amorphous In-Ga-Zn-O (In:Ga:Zn = 1:4:1), Ga atom (neighbours O at 1.87, 1.88 and 1.90 Å; H at 1.59 Å; nearest metal In at 2.97 Å; 1.54 Å from the defect) at an O vacancy holding one H (charge -1; as H on metal; the missing O was bonded to 3 Ga; nearest metals Ga at 1.5 Å, Ga at 2.1 Å, Ga at 2.4 Å, Ga at 3.7 Å and Ga at 3.8 Å) by r2SCAN ΔSCF (remark: not checked against measurements; a learned potential made the glass; metals trap two of the electrons, and in HSE06 such forms are almost never as stable as charge +1; without the cell's charged background, about 0.2 eV higher per unit of positive charge) -> ΔEB(Ga 2p) with respect to the pristine-film Ga average -0.24 eV
zinc-blende gallium(III) arsenide in F-43m, As-Si pair (As_{Ga}–Si_{Ga}), charge +1, atom: Ga with 4 As at 2.43 to 2.49 Å, 4.0 Å from the defect by r2SCAN ΔSCF (remark: such values missed their lab check, which had only other elements; one k-point can split like atoms by about 0.3 eV) -> Ga 2p core-electron binding energy shift (ΔCEBE) relative to the pristine lattice 0.34 eV, Ga 2p BE shift due to initial-state effects, relative to the perfect lattice 0.36 eV, ΔEB(Ga 2p) due to final-state effects (vs. the pristine host) -0.02 eV
a-Ga2O3, Ga atom (neighbours O at 1.81, 1.82 and 1.83 Å; H at 1.68 Å; nearest metal Ga at 2.96 Å; 1.68 Å from the defect) at an O vacancy holding one H (charge +1; as H on metal; the missing O was bonded to 3 Ga; nearest metals Ga at 1.9 Å, Ga at 1.9 Å, Ga at 2.2 Å, Ga at 3.2 Å and Ga at 3.4 Å) by r2SCAN ΔSCF (remark: not checked against measurements; a learned potential made the glass; without the cell's charged background, about 0.2 eV higher per unit of positive charge) -> ΔEB(Ga 2p) with respect to the pristine-film Ga average 0.18 eV
Al2SiO5 on GaN(0001), Ga atom (bonded to 1 F at 1.84 Å and 3 N at 1.92 to 1.94 Å; bonded to the added F; 1.0 Å into the GaN from the interface at the Ga face (0001) of GaN) at a Ga dangling bond (backed by three N) with added F (charge 0; 0.2 Å into the GaN from the interface at the Ga face (0001) of GaN) in a stack by HSE06 ΔSCF (remark: atoms' shifts narrowly missed their lab check; one small model of the interface) -> Ga 2p CLS vs. the mean BE in the defect-free GaN interior 0.54 eV
a-In-Ga-O (cation ratio In:Ga = 1:5), Ga atom (neighbours O at 1.80, 1.83, 1.86 and 2.05 Å; nearest metal In at 3.02 Å; 2.29 Å from the defect) at an O vacancy (charge +2; the missing O was bonded to 1 In and 2 Ga; nearest metals Ga at 1.7 Å, Ga at 2.3 Å, In at 2.5 Å, Ga at 3.0 Å and Ga at 3.2 Å) by r2SCAN ΔSCF (remark: not checked against measurements; a learned potential made the glass; without the cell's charged background, about 0.2 eV higher per unit of positive charge) -> ΔEB(Ga 2p) with respect to the pristine-film Ga average 0.06 eV
amorphous SiO2 on amorphous InGaZnO4, Ga atom (bonded to 4 O at 1.80 to 1.88 Å; bonded to the added O; 2.9 Å into the amorphous InGaZnO4 from the interface) at interstitial O (charge 0; 1.7 Å into the amorphous InGaZnO4 from the interface) in a stack by HSE06 ΔSCF (remark: atoms' shifts narrowly missed their lab check; one small model of the interface) -> gallium 2p binding energy minus its average over the interior of the amorphous InGaZnO4 lacking the defect -0.07 eV
Al2O3 film on the GaN(0001) substrate, Ga atom (bonded to 4 N at 1.92 to 2.02 Å; 2.4 Å from the defect's centre; 3.5 Å into the GaN from the interface at the Ga face (0001) of GaN) at interstitial H (charge +1; 1.3 Å into the GaN from the interface at the Ga face (0001) of GaN) in a stack by PBEsol ΔSCF on HSE06 geometries (remark: atoms' shifts narrowly missed their lab check; one small model of the interface; the glass has partly ordered) -> Ga 2p CLS vs. the mean BE in the defect-free GaN interior 0.48 eV, ΔE_init(Ga 2p) relative to the mean binding energy inside defect-free GaN 0.43 eV, Ga 2p final-state shift vs. the average peak position in the interior of the pristine GaN 0.05 eV
amorphous Ga-Zn oxide (Ga:Zn = 1:2), Ga atom (neighbours O at 1.84, 1.86 and 1.87 Å; H at 1.66 Å; nearest metal Zn at 2.71 Å; 1.66 Å from the defect) at an O vacancy holding one H (charge +1; as H on metal; the missing O was bonded to 1 Ga and 2 Zn; nearest metals Ga at 1.7 Å, Zn at 1.9 Å, Zn at 3.3 Å, Zn at 3.3 Å and Ga at 3.3 Å) by LAK ΔSCF on r2SCAN geometries (remark: not checked against measurements; a learned potential made the glass; without the cell's charged background, about 0.2 eV higher per unit of positive charge) -> ΔEB(Ga 2p) with respect to the pristine-film Ga average 0.68 eV
a-Ga-Zn-O (cation ratio Ga:Zn = 5:1), Ga atom (neighbours O at 1.87, 1.88, 1.89 and 2.09 Å; H at 1.63 Å; nearest metal Ga at 2.65 Å; 1.63 Å from the defect) at an O vacancy holding one H (charge -1; as H on metal; the missing O was bonded to 2 Ga and 2 Zn; nearest metals Zn at 1.6 Å, Ga at 1.8 Å, Ga at 2.1 Å, Zn at 2.2 Å and Ga at 3.2 Å) by LAK ΔSCF on r2SCAN geometries (remark: not checked against measurements; a learned potential made the glass; metals trap two of the electrons; without the cell's charged background, about 0.2 eV higher per unit of positive charge) -> ΔEB(Ga 2p) with respect to the pristine-film Ga average -0.34 eV
amorphous In-Ga-Zn-O (In:Ga:Zn = 2:3:1), Ga atom (with a share of the trapped electrons; neighbours O at 1.96, 1.96 and 1.99 Å; nearest metal Zn at 2.32 Å; 2.84 Å from the defect) at interstitial H (charge -1; as a hydroxyl; nearest metals In at 2.6 Å, Ga at 2.8 Å, In at 2.9 Å, Ga at 3.0 Å and In at 3.1 Å) by HSE06 ΔSCF on r2SCAN geometries (remark: not checked against measurements; a learned potential made the glass; metals trap two of the electrons, and in HSE06 such forms are almost never as stable as charge +1; includes a lasting rearrangement of the glass; without the cell's charged background, about 0.2 eV higher per unit of positive charge) -> ΔEB(Ga 2p) with respect to the pristine-film Ga average -0.62 eV
a-Ga-Zn-O (cation ratio Ga:Zn = 1:5), Ga atom (with a share of the trapped electrons; neighbours O at 1.85, 1.89 and 1.92 Å; nearest metal Zn at 2.47 Å; 4.17 Å from the defect) at interstitial H (charge -1; as a hydroxyl; nearest metals Zn at 2.4 Å, Ga at 2.4 Å, Zn at 2.5 Å, Zn at 2.7 Å and Zn at 2.7 Å) by r2SCAN ΔSCF (remark: not checked against measurements; a learned potential made the glass; metals trap two of the electrons, and in HSE06 such forms are almost never as stable as charge +1; includes a lasting rearrangement of the glass; without the cell's charged background, about 0.2 eV higher per unit of positive charge) -> ΔEB(Ga 2p) with respect to the pristine-film Ga average -0.75 eV
a-Ga-Zn-O (cation ratio Ga:Zn = 1:1), Ga atom (with a share of the trapped electrons; neighbours O at 1.86, 1.90 and 1.98 Å; nearest metal Zn at 2.44 Å; 3.14 Å from the defect) at an O vacancy holding one H (charge -1; as H on metal; the missing O was bonded to 2 Ga and 1 Zn; nearest metals Zn at 1.7 Å, Ga at 1.9 Å, Zn at 2.5 Å, Zn at 3.0 Å and Ga at 3.1 Å) by HSE06 ΔSCF on r2SCAN geometries (remark: not checked against measurements; a learned potential made the glass; metals trap two of the electrons; includes a lasting rearrangement of the glass; without the cell's charged background, about 0.2 eV higher per unit of positive charge) -> ΔEB(Ga 2p) with respect to the pristine-film Ga average -0.71 eV
a-In-Ga-O (cation ratio In:Ga = 1:1), Ga atom (with a share of the trapped electrons; neighbours O at 1.89, 1.89 and 1.96 Å; nearest metal Ga at 2.66 Å; 1.53 Å from the defect) at an O vacancy (charge 0; the missing O was bonded to 3 Ga; nearest metals Ga at 1.5 Å, Ga at 1.6 Å, Ga at 2.4 Å, In at 3.4 Å and Ga at 3.4 Å) by r2SCAN ΔSCF (remark: not checked against measurements; a learned potential made the glass) -> ΔEB(Ga 2p) with respect to the pristine-film Ga average -0.40 eV
a-In-Ga-O (cation ratio In:Ga = 1:2), Ga atom (neighbours O at 1.90, 1.98, 1.99, 2.00 and 2.00 Å; nearest metal Ga at 3.22 Å), defect-free, quenched sample 3 by r2SCAN ΔSCF (remark: not checked against measurements; a learned potential made the glass) -> ΔEB(Ga 2p) with respect to the pristine-film Ga average 0.31 eV
a-Ga-Zn-O (cation ratio Ga:Zn = 2:1), Ga atom (neighbours O at 1.83, 1.85 and 1.94 Å; H at 1.58 Å; nearest metal Ga at 2.95 Å; 1.58 Å from the defect) at interstitial H (charge -1; as H on metal; nearest metals Ga at 1.6 Å, Zn at 2.1 Å, Zn at 2.8 Å, Ga at 2.9 Å and Zn at 3.5 Å) by HSE06 ΔSCF on r2SCAN geometries (remark: not checked against measurements; a learned potential made the glass; usually not the lowest form at this charge; includes a lasting rearrangement of the glass; without the cell's charged background, about 0.2 eV higher per unit of positive charge) -> ΔEB(Ga 2p) with respect to the pristine-film Ga average -0.26 eV
amorphous In-Ga-Zn oxide (In:Ga:Zn = 3:2:1), nearest metal to an H on metal at an O vacancy holding two H (charge 0) by r2SCAN ΔSCF (remark: not checked against measurements; a learned potential made the glass; some sites include a lasting rearrangement of the glass) -> Ga 2p binding energy minus its mean value in the defect-free film (averaged over 9 Ga sites) -0.02 eV, ΔEB(Ga 2p) relative to the Ga average in the defect-free film (minimum of 9 Ga sites) -0.18 eV, Ga 2p core-level shift (CLS) from the mean Ga 2p BE of the defect-free film, maximum across the 9 sites that are Ga 0.23 eV, 1σ of the Ga 2p CLS (N = 9 sites with Ga as that atom) 0.14 eV